Simulation summary

Formula & System & Method & ⟨d(Cu-Cu)⟩ to the surface before the kick [Å] & Bond length d_Cu–F to the substrate before the impulse [Å] & pre-kick Bader charge of the kicked Cu [e] & Average net atomic charge (Bader) per Cu atom bonded to it before the recoil is applied [e] & Average net atomic charge (Bader) per F atom bonded to it before the recoil is applied [e] \\
\hline
(111)-oriented copper with 6.1 × 10¹⁴ fluorine atoms/cm² added to its bare surface & recoil ejection of Cu from the surface, outward normal kick, Cu site with 9 Cu-Cu and 1 Cu-F bonds to the surface, 1.44 Å down from the uppermost atom, 0.66 nm² surface cell at 0 K & r2SCAN meta-GGA & 2.52 & 2.07 & 0.20 & 0.14 & -0.69 \\